First-principles data

| crystal | symmetry | system | functional | remark | result |
|---|---|---|---|---|---|
| MgCdBeSnS4 | I-4 | - | PET-OMat-S (machine-learned potential) | - | formation energy per atom -0.78 eV atom⁻¹ |
| Pd3CuSn2Sb6 (palladium copper tin antimonide) | R-3 | - | MACE-MPA-0 (machine-learned potential) | - | B0 71 GPa |
| V2FeCu5 | P-4m2 | - | DFT-PBEsol | - | crystal density 8.447 g/cm³; average nearest-neighbour interatomic distance 2.452 Å; lattice parameter a 3.994 Å; cell length c 5.860 Å; average nearest-neighbor distance at the 8-coordinate Fe site 2.460 Å |
| Mn2C (manganese carbide) | Pnnm | UUDD spin arrangement | DFT-PBEsol | - | density of states within about 0.4 eV of the Fermi energy 1.329 states/eV per atom; largest local spin magnetic moment μ_spin 0.000 μB; ΔE vs. the calculation with initially parallel spins 6.153 meV per Mn atom |
| Li2TeF6 | P-31c | - | hybrid DFT (HSE06) | - | average volume per atom 12.1 Å^3/atom |
| Cd3HfSe2Br6 | P21/c | - | PET-OMat-S (machine-learned potential) | - | Voigt–Reuss–Hill shear modulus 8.88 GPa; polycrystalline Young's modulus (Hill) 22.68 GPa; νH 0.277; vL (polycrystal) 2.439 km s⁻¹; polycrystalline shear wave velocity 1.356 km s⁻¹; elastic Debye temperature θD 140.1 K |
| Fe4CoPt3 intermetallic | P4/mmm | - | DFT (r2SCAN) | - | magnetic moment 1.94 μB/atom |
| LiY2Cu2 intermetallic | P4/mbm | - | HSE03 | doubtful | density of states within about 0.2 eV of the Fermi energy 0.778 states/eV per atom |
| Al4SiO8 | C2/m | - | DFT (r2SCAN) | - | directionally averaged hole effective mass (harmonic mean) 5.914 m_0 |
| TiMnRh2 intermetallic | P4/mmm | - | DFT (LDA) | not the ground state; doubtful: it relaxed to a cell whose proportions differ from the given one's by over 8% | formation energy per atom -0.44 eV atom⁻¹ |
| CoRh3Sb4P4 | P1 | - | DFT (r2SCAN) | - | average volume per atom 17.9 Å^3/atom |
| Cr3Fe2Pt | P3m1 | - | DFT-PBEsol | - | formation energy per atom 0.18 eV atom⁻¹ |
| Cs2KTiF6 | Fm-3m | - | optB86b-vdW+SOC | - | magnetic moment 0.10 μB/atom |
| Mn2Fe3Co2 intermetallic | Cm | - | DFT-PBEsol | - | density of states within about 0.2 eV of the Fermi energy 1.501 states/eV per atom; spin polarization near the Fermi level 12.95 %; largest local spin magnetic moment μ_spin 2.268 μB |
| Ga4NP2As | Cm | -1.5% [001] uniaxial strain | GFN1-xTB (tight binding) | - | average volume per atom 20.1 Å^3/atom |
| Ba2Sr2SiGe | P-4m2 | - | HSE12s | - | computed smallest direct gap 0.450 eV |
| Pt3Au5 intermetallic | Cmmm | - | EAM (force field) | doubtful: it relaxed to a cell whose proportions differ from the given one's by over 8% | softest optical mode frequency at q = 0 (negative if unstable) 47.96 1/cm |
| MgLa2SiO6 | R-3 | - | hybrid DFT (HSE06) | - | computed energy band gap 5.60 eV |
| Ti4Ge2SnPb | P2/m | - | hybrid DFT (HSE06) | - | softest optical mode frequency at q = 0 (negative if unstable) 60.79 1/cm |
| Sm3VBi5 intermetallic | P63/mcm | - | DFT-PBE | - | average volume per atom 28.5 Å^3/atom |
| C6H10Cl4N4Pd | P-1 | - | optB88-vdW | doubtful | me* 2.32 m_0 |
| CdSn3O4 (cadmium tin oxide) | I4mm | - | HSE06+D3(BJ) | - | me* 0.63 m_0 |
| Mn6NiBi2 intermetallic | P-62m | (10-10) in-plane biaxial strain of -2% | DFT (r2SCAN) | - | average volume per atom 18.4 Å^3/atom |
| GaAl3P2As2 | Amm2 | - | DFT (r2SCAN) | - | average volume per atom 21.6 Å^3/atom |